Calculated properties

interstitially dissolved B at the (101)[010] symmetric tilt boundary in θ-CuAl2, area per solute atom of 0.92 nm² by RPBE (remark: not checked against measurements; a lower structure of the clean boundary exists) => ground-state-site segregation energy from an interstitial site in bulk CuAl2 (negative if energetically favourable) -0.30 eV
interstitial H at the coincidence interface of Al-terminated θ-CuAl2(001) with TiN(001), energetically preferred interstitial site, solute coverage of one atom per 0.72 nm², surface unit cells matched 1:4, relative rotation 0°, 0.3% and 0.3% strain on TiN by r²SCAN (remark: not checked against measurements; an idealized interface, with no sites tried inside the TiN) => ΔE for moving the solute from an interstitial site in bulk CuAl2 to the segregation site (negative = downhill) -0.47 eV